C$_{2}$H$_{3}$N$_{3}$S [P2$_{1}$/c]; r2SCAN+rVV10; mean Bader basin volume (C) 8.3 Å³; mean Bader basin volume (H) 3.8 Å³; mean Bader basin volume (N) 14.6 Å³; mean Bader basin volume (S) 25.1 Å³
FeTa$_{3}$Zr$_{2}$ [R$\bar{3}$m]; DFT-r2SCAN; mean Bader basin volume (Zr) 15.8 Å³; mean Bader basin volume (Ta) 20.8 Å³; mean Bader basin volume (Fe) 18.4 Å³
FePd5Pt6 [Immm]; DFT-r2SCAN; states at the Fermi level 0.98 per eV per atom
ZnCu$_{2}$TeO$_{6}$ [C2/c]; DFT-HSE06; computed band gap 3.16 eV
SnPdS$_{4}$ [P2/m]; r2SCAN+rVV10; shear modulus 25.2 GPa; Young's modulus 63.0 GPa; Poisson ratio 0.25; density 4.75 g/cm³; hydrostatic bulk modulus 27.5 GPa; universal anisotropy index 5.9
InNa$_{3}$K$_{2}$O$_{4}$ [Pnnm]; DFT-r2SCAN; distance to the next valence band 0.00 eV
GaPd$_{2}$Mg$_{3}$ [Fd$\bar{3}$m]; DFT-r2SCAN; colour CIELAB (L*) 85; colour CIELAB (a*) 0.00; colour CIELAB (b*) 4; colour CIELAB (C*) 4
RhNb$_{2}$Ti$_{8}$ [C2/m]; DFT-r2SCAN; net moment 0.00 μB per atom
MgCu$_{2}$SiSeS$_{3}$ [Cm]; r2SCAN shifted to the HSE06 gap; computed onset above band gap 0.12 eV; onset of direct absorption at 10 per μm 3.64 eV; direct absorption at 589 nm 0.00 per μm; efficiency of an ideal solar cell 0.5 μm thick by direct absorption 6.8 %
Pt$_{6}$NiMn [P4/mmm]; DFT-r2SCAN; volume 14.6 Å³ per atom
MgCaBa$_{3}$ [Pm$\bar{3}$m]; DFT-r2SCAN; computed band gap 0.00 eV
AuRhCa [Imma]; DFT-r2SCAN; states at the Fermi level 0.69 per eV per atom
Sr3Zn2Al4 [P-6m2]; DFT-r2SCAN; nearest neighbours (Al–Al) 2.66 Å; nearest neighbours (Zn–Al) 2.66 Å; nearest neighbours (Zn–Zn) 2.66 Å; nearest neighbours (Sr–Al) 3.36 Å; nearest neighbours (Sr–Zn) 3.36 Å
ZnIr$_{2}$Sc$_{3}$ [Cmmm]; DFT-r2SCAN; interband ε2 (0.5 eV) 29; interband ε2 (0.75 eV) 28; interband ε2 (1 eV) 47; interband ε2 (1.25 eV) 34; interband ε2 (1.5 eV) 25; interband ε2 (2 eV) 17
PdIrNb$_{2}$ [P4/mmm]; DFT-r2SCAN; width of hyperbolic range 0.00 eV; mean interband ε2 from 800 to 2500 nm 30
Zn3In2Te6 [R3]; r2SCAN+rVV10 shifted to the HSE06 gap; refractive index at long wavelengths 2.87; electronic permittivity 8.26; refractive index at 589 nm 3.26; birefringence at long wavelengths 0.021; birefringence at 589 nm 0.038; onset of direct absorption at 1 per μm 1.61 eV
Ti3Mn2Ir [P4/mmm]; DFT-r2SCAN; states at the Fermi level per eV per atom of its element (Ti 3d) 0.24; states at the Fermi level per eV per atom of its element (Mn 3d) 0.67; states at the Fermi level per eV per atom of its element (Ir 5d) 0.15
Ga$_{4}$Ru$_{2}$NiLa [R$\bar{3}$m]; DFT-r2SCAN; absorption of a small sphere in water (400 to 700 nm) 18 μm²/μm³; absorption of a small sphere in water (700 to 1350 nm) 6.0 μm²/μm³
SrPd2Pt3 [P6/mmm]; DFT-r2SCAN; mean Bader charge (Sr) 1.47 e; mean Bader charge (Pd) -0.13 e; mean Bader charge (Pt) -0.40 e
Sc$_{3}$Li$_{4}$SbS$_{8}$ [R$\bar{3}$m]; DFT-r2SCAN; electron density of states mass 1.4 m_e; effective density of conduction states at 300 K 4e+19 per cm³; distance to the next conduction band 0.00 eV; hole mass 0.71 m_e; hole density of states mass 2.8 m_e; effective density of valence states at 300 K 1.2e+20 per cm³
ReTaSi [P$\bar{6}$2m]; DFT-r2SCAN; colour CIELAB (L*) 77; colour CIELAB (a*) -4; colour CIELAB (b*) -1; colour CIELAB (C*) 4
Rh$_{4}$MgSr$_{2}$Ge$_{3}$ [P$\bar{4}$m2]; DFT-r2SCAN; states at the Fermi level per eV per atom of its element (Sr 4d) 0.33; states at the Fermi level per eV per atom of its element (Rh 4d) 0.38; states at the Fermi level per eV per atom of its element (Ge 4s) 0.049; states at the Fermi level per eV per atom of its element (Ge 4p) 0.35
Ir$_{5}$Rh$_{4}$Ni [P4/mmm]; DFT-r2SCAN; computed band gap 0.00 eV
CsCeCdS3 [Cmcm]; r2SCAN+rVV10; electrons per atom (filled shells, Cs 5p) 6.0; band centre from the valence band top (filled shells, Cs 5p) -9.19 eV; electrons per atom (filled shells, Ce 5d) 1.8; electrons per atom (filled shells, Ce 4f) 1.3; band centre from the valence band top (filled shells, Ce 4f) -0.31 eV; electrons per atom (filled shells, Cd 4d) 10
K$_{2}$S [Fm$\bar{3}$m]; r2SCAN+rVV10; nearest neighbours (K–S) 3.19 Å
FeS$_{2}$O$_{8}$ [C2/m]; r2SCAN+U+rVV10; computed band gap 0.00 eV
RuCs$_{2}$I$_{2}$F$_{4}$ [C2/m]; r2SCAN+rVV10; site moments (Ru) 1.19 μB; site moments (F) 0.07 μB
CsK2Bi2Br9 [P321]; DFT-HSE06; computed band gap 3.13 eV
W$_{4}$TaTi [Cmmm]; DFT-r2SCAN; elastic constant (C44) 83.1 GPa; elastic constant (C55) 128 GPa; elastic constant (C66) 87.5 GPa
Ga$_{2}$Ag$_{6}$Y [P4/mmm]; DFT-r2SCAN; permittivity at 633 nm (ε1) -14; permittivity at 633 nm (ε2) 11
CaFe$_{2}$O$_{7}$B$_{2}$ [R32]; r2SCAN+U shifted to the HSE06 gap; refractive index at 589 nm (across c) 1.69; refractive index at 589 nm (along c) 1.80
Eu2SiO4 [Pnma]; DFT-r2SCAN; electrons per atom (filled shells, O 2p) 5.0; band centre from the valence band top (filled shells, O 2p) -6.57 eV